Computed values

a free-standing (010) film of 2 cation layers cut from polar orthorhombic (Pca21) HfO2 (polar axis c, in-plane lattice relaxed, with areas as cut, bare) was studied in r²SCAN+rVV10 (remark: not checked against measurements; the film left that phase as it relaxed, and what it became depends on the search; the k-mesh can miss a band edge), where its energy from the valence band maximum to the vacuum level (average of both surfaces) equals 7.67 eV, its electron affinity averaged over both surfaces equals 4.00 eV and its calculated band gap (counting any surface states) equals 3.66 eV. a free-standing Hf₀.₅Zr₀.₅O₂ slab (parent phase: monoclinic P21/c, orientation: (100), cation layers: 6) (Hf and Zr in alternate planes, with 1 HCl taken up on each face per 27 Å² cell) was studied in HSE06 on r²SCAN+rVV10 geometries (remark: this method missed its lab check; sensitive to the arrangement of H; the k-mesh can miss a band edge), where its ionization energy (IE) from the bulk VBM to the higher of the two faces' vacuum levels equals 9.51 eV and its ionization energy from the bulk VBM at the surface with the lower vacuum level equals 9.46 eV. Within one-shot HSE06 on r²SCAN+rVV10 orbitals and geometries, a free-standing (001) film of 6 cation layers cut from tetragonal (P42/nmc) ZrO2 (indexed on a 3.6 × 3.6 × 5.2 Å cell, 2×1 cell, bare) (remark: this method missed its lab check; the k-mesh can miss a band edge) is found to have a bulk-referenced ionization potential (average of the two surfaces) of 8.84 eV.